When an anatase cell of 8 TiO2 units with lanthanum replacing 1 of the titanium atoms and 1 Li in the interstices (space group P1, fully optimized lattice, most stable atomic arrangement found, axes referred to ideal anatase with a ≤ b) is calculated with r2SCAN+rVV10 (remark: this method missed its lab check; the cell is polar, so this may be a frozen ferroelectric's response), the soft phonon frequency for polarization along a is 249 cm⁻¹, the frequency of the soft mode polarized along b is 177 cm⁻¹, the c-axis soft-mode frequency is 354 cm⁻¹, the Δε_soft/ε_ion along a is 0.24, the soft-mode fraction of the ionic dielectric constant along b is 0.14 and the soft-mode fraction of the ionic dielectric constant along c is 0.16.
When Sr3Ti2O7 (Ruddlesden-Popper) (pseudomorphic (001) layer, in-plane strain ε_xx = ε_yy = -1%, I4/mmm, indexed on the ideal RP cell with b ≥ a) is calculated with r2SCAN+rVV10 (remark: this method missed its lab check; r2SCAN+rVV10 missed a lab check of how strain shifts anatase's soft mode), the soft phonon frequency for polarization along a is 153 cm⁻¹, the frequency of the soft mode polarized along b is 153 cm⁻¹, the c-axis soft-mode frequency is 197 cm⁻¹, the Δε_soft/ε_ion along a is 0.34, the soft-mode fraction of the ionic dielectric constant along b is 0.34 and the soft-mode fraction of the ionic dielectric constant along c is 0.35.
We ran DFT-LDA on rutile-structured TiO2 with Ti-site Ge substitution (1 in 8 f.u.) (fully strained epitaxial (110) film on IrO2, monoclinic Cm phase, ideal rutile axes, a ≤ b) (remark: the same calculation in r2SCAN+rVV10 missed its lab check; for one orientation of the dopants; the cell is polar, so this may be a frozen ferroelectric's response; r2SCAN+rVV10 missed a lab check of how strain shifts anatase's soft mode; undoped rutile TiO2 comes out much too soft) and found that its soft phonon frequency for polarization along a is 47 cm⁻¹, its frequency of the soft mode polarized along b is 47 cm⁻¹, its c-axis soft-mode frequency is 69 cm⁻¹, its Δε_soft/ε_ion along a is 0.14, its soft-mode fraction of the ionic dielectric constant along b is 0.14 and its soft-mode fraction of the ionic dielectric constant along c is 0.47.
When Ca/F co-substituted rutile TiO2 (1 Ti-site Ca and 2 O-site F per 16 f.u.) (lowest in energy of the arrangements tried, relaxed to σ_ij = 0, P1 space group, indexed on the ideal rutile cell with a ≤ b) is calculated with DFT (PBEsol) (remark: the same calculation in r2SCAN+rVV10 missed its lab check; the rutile cell can't hold a distortion that may lower it; undoped rutile TiO2 comes out much too soft), the soft phonon frequency for polarization along a is 56 cm⁻¹, the frequency of the soft mode polarized along b is 56 cm⁻¹, the c-axis soft-mode frequency is 59 cm⁻¹, the Δε_soft/ε_ion along a is 0.25, the soft-mode fraction of the ionic dielectric constant along b is 0.32 and the soft-mode fraction of the ionic dielectric constant along c is 0.30.
When a (111) superlattice of rock-salt MgO and CaO (1 and 1 cation planes in turn, stress-free, space group R-3m, pseudocubic axes a ≤ b ≤ c) is calculated with DFT (PBEsol) (remark: the same calculation in r2SCAN+rVV10 missed its lab check), the soft phonon frequency for polarization along a is 316 cm⁻¹, the frequency of the soft mode polarized along b is 316 cm⁻¹, the c-axis soft-mode frequency is 316 cm⁻¹, the Δε_soft/ε_ion along a is 0.66, the soft-mode fraction of the ionic dielectric constant along b is 0.66 and the soft-mode fraction of the ionic dielectric constant along c is 0.66.
When a rutile-type TiO2–ZrO2 superlattice with (001) interfaces (3 and 1 cation planes in turn, stress-free, space group Imma, the ideal rutile cell's axes a ≤ b) is calculated with r2SCAN+rVV10 (remark: this method missed its lab check; undoped rutile TiO2 comes out much too soft), the soft phonon frequency for polarization along a is 178 cm⁻¹, the frequency of the soft mode polarized along b is 178 cm⁻¹, the c-axis soft-mode frequency is 62 cm⁻¹, the Δε_soft/ε_ion along a is 0.65, the soft-mode fraction of the ionic dielectric constant along b is 0.65 and the soft-mode fraction of the ionic dielectric constant along c is 0.78.
When Ba-substituted perovskite SrTiO3 (3 Ba on Sr sites per 4 formula units) (lowest arrangement found, (110) film clamped to the lattice of SrRuO3, space group Pmm2, pseudocubic axes a ≤ b) is calculated with DFT (PBEsol) (remark: the same calculation in r2SCAN+rVV10 missed its lab check; for one orientation of the dopants; the cell is polar, so this may be a frozen ferroelectric's response; r2SCAN+rVV10 missed a lab check of how strain shifts anatase's soft mode; omits the quantum motion that keeps real SrTiO3 non-polar), the soft phonon frequency for polarization along a is 176 cm⁻¹, the frequency of the soft mode polarized along b is 176 cm⁻¹, the c-axis soft-mode frequency is 99 cm⁻¹, the Δε_soft/ε_ion along a is 0.18, the soft-mode fraction of the ionic dielectric constant along b is 0.18 and the soft-mode fraction of the ionic dielectric constant along c is 0.70.
When TiO2 in the anatase structure with 1 interstitial Be accompanying 1 Be-for-Ti substitution per 16 formula units (space group P1, fully optimized lattice, most stable atomic arrangement found, axes referred to ideal anatase with a ≤ b) is calculated with DFT-LDA (remark: the same calculation in r2SCAN+rVV10 missed its lab check; the cell is polar, so this may be a frozen ferroelectric's response), the soft phonon frequency for polarization along a is 252 cm⁻¹, the frequency of the soft mode polarized along b is 237 cm⁻¹, the c-axis soft-mode frequency is 347 cm⁻¹, the Δε_soft/ε_ion along a is 0.10, the soft-mode fraction of the ionic dielectric constant along b is 0.33 and the soft-mode fraction of the ionic dielectric constant along c is 0.24.
We ran r2SCAN+rVV10 on Ba-substituted perovskite SrTiO3 (3 Ba on Sr sites per 4 formula units) (lowest arrangement found, (111) film at +2% biaxial strain, space group Pm, pseudocubic axes a ≤ b ≤ c) (remark: this method missed its lab check; for one orientation of the dopants; the cell is polar, so this may be a frozen ferroelectric's response; r2SCAN+rVV10 missed a lab check of how strain shifts anatase's soft mode; omits the quantum motion that keeps real SrTiO3 non-polar) and found that its soft phonon frequency for polarization along a is 158 cm⁻¹, its frequency of the soft mode polarized along b is 151 cm⁻¹, its c-axis soft-mode frequency is 151 cm⁻¹, its Δε_soft/ε_ion along a is 0.13, its soft-mode fraction of the ionic dielectric constant along b is 0.15 and its soft-mode fraction of the ionic dielectric constant along c is 0.15.
We ran DFT-LDA on Ca3Hf2O7 (Ruddlesden-Popper) ((001) film at +2% biaxial strain, space group Cmc21, the ideal Ruddlesden-Popper cell's axes a ≤ b) (remark: the same calculation in r2SCAN+rVV10 missed its lab check; r2SCAN+rVV10 missed a lab check of how strain shifts anatase's soft mode) and found that its soft phonon frequency for polarization along a is 153 cm⁻¹, its frequency of the soft mode polarized along b is 153 cm⁻¹, its c-axis soft-mode frequency is 119 cm⁻¹, its Δε_soft/ε_ion along a is 0.11, its soft-mode fraction of the ionic dielectric constant along b is 0.11 and its soft-mode fraction of the ionic dielectric constant along c is 0.15.
When rutile TiO2 ((110) film at -1% biaxial strain, space group Imma, the ideal rutile cell's axes a ≤ b) is calculated with DFT (PBEsol) (remark: the same calculation in r2SCAN+rVV10 missed its lab check; r2SCAN+rVV10 missed a lab check of how strain shifts anatase's soft mode; undoped rutile TiO2 comes out much too soft), the soft phonon frequency for polarization along a is 97 cm⁻¹, the frequency of the soft mode polarized along b is 97 cm⁻¹, the c-axis soft-mode frequency is 88 cm⁻¹, the Δε_soft/ε_ion along a is 0.21, the soft-mode fraction of the ionic dielectric constant along b is 0.21 and the soft-mode fraction of the ionic dielectric constant along c is 0.40.
When anatase-type TiO2 with Zr occupying 6 of the Ti sites in 8 formula units (SG P-1, 1 SQS cell, unstressed, ideal-anatase axes a ≤ b) is calculated with DFT (PBEsol) (remark: the same calculation in r2SCAN+rVV10 missed its lab check), the soft phonon frequency for polarization along a is 247 cm⁻¹, the frequency of the soft mode polarized along b is 141 cm⁻¹, the c-axis soft-mode frequency is 312 cm⁻¹, the Δε_soft/ε_ion along a is 0.52, the soft-mode fraction of the ionic dielectric constant along b is 0.18 and the soft-mode fraction of the ionic dielectric constant along c is 0.30.
When a (111) superlattice composed of the perovskites SrTiO3 and SrSnO3 (2 and 2 cation planes in turn, stress-free, space group Pc, pseudocubic axes a ≤ b ≤ c) is calculated with DFT-LDA (remark: the same calculation in r2SCAN+rVV10 missed its lab check; omits the quantum motion that keeps real SrTiO3 non-polar), the soft phonon frequency for polarization along a is 148 cm⁻¹, the frequency of the soft mode polarized along b is 194 cm⁻¹, the c-axis soft-mode frequency is 194 cm⁻¹, the Δε_soft/ε_ion along a is 0.11, the soft-mode fraction of the ionic dielectric constant along b is 0.16 and the soft-mode fraction of the ionic dielectric constant along c is 0.16.
When rutile TiO2 with 4 F for O and 1 Ti vacancy in 8 formula units (lowest arrangement found, stress-free, space group C2/m, the ideal rutile cell's axes a ≤ b) is calculated with r2SCAN+rVV10 (remark: this method missed its lab check; undoped rutile TiO2 comes out much too soft), the soft phonon frequency for polarization along a is 71 cm⁻¹, the frequency of the soft mode polarized along b is 71 cm⁻¹, the c-axis soft-mode frequency is 71 cm⁻¹, the Δε_soft/ε_ion along a is 0.38, the soft-mode fraction of the ionic dielectric constant along b is 0.38 and the soft-mode fraction of the ionic dielectric constant along c is 0.21.
When Ca-substituted perovskite SrTiO3 (4 Ca on Sr sites per 8 formula units) (one special quasirandom structure, (001) film biaxially strained by -1%, Pm phase, pseudocubic a ≤ b) is calculated with r2SCAN+rVV10 (remark: this method missed its lab check; the perovskite cell's tilts and polarity may come from its cation order; for one orientation of the dopants; the cell is polar, so this may be a frozen ferroelectric's response; r2SCAN+rVV10 missed a lab check of how strain shifts anatase's soft mode; omits the quantum motion that keeps real SrTiO3 non-polar), the soft phonon frequency for polarization along a is 96 cm⁻¹, the frequency of the soft mode polarized along b is 43 cm⁻¹, the c-axis soft-mode frequency is 113 cm⁻¹, the Δε_soft/ε_ion along a is 0.35, the soft-mode fraction of the ionic dielectric constant along b is 0.24 and the soft-mode fraction of the ionic dielectric constant along c is 0.24.
We ran r2SCAN+rVV10 on anatase-type TiO2 with Te occupying 1 of the Ti sites in 16 formula units (stress-free, space group C2, the ideal anatase cell's axes a ≤ b) (remark: this method missed its lab check; functionals give different space groups) and found that its soft phonon frequency for polarization along a is 234 cm⁻¹, its frequency of the soft mode polarized along b is 234 cm⁻¹ and its c-axis soft-mode frequency is 53 cm⁻¹.